First-principles data

[r2SCAN+rVV10] monoclinic europium cadmium arsenide Eu2Cd2As3 (C2/m, No. 12): reflectance (450 nm) = 40 %, reflectance (550 nm) = 37 %, reflectance (633 nm) = 36 %, reflectance (650 nm) = 36 %
[DFT (r2SCAN)] Sr2Ag3 (Cmcm): reflectance (450 nm) = 63 %, reflectance (550 nm) = 64 %, reflectance (633 nm) = 62 %, reflectance (650 nm) = 62 %
[DFT (r2SCAN)] orthorhombic zirconium carbide Zr3C (Immm, No. 71): reflectance (450 nm) = 47 %, reflectance (550 nm) = 45 %, reflectance (633 nm) = 47 %, reflectance (650 nm) = 47 %
[DFT (r2SCAN)] tetragonal Nb-Pd-Pt compound Nb5Pd4Pt (P4/mmm, No. 123): reflectance (450 nm) = 50 %, reflectance (550 nm) = 64 %, reflectance (633 nm) = 68 %, reflectance (650 nm) = 69 %